LDA run on C₂Si₃Sn (#36) finished: atomic volume = 13.6 Å³ per atom
LDA run on cubic BAs (F-43m), (110) surface, 11.9 Å film finished: surface energy per unit area = 1.88 J/m^2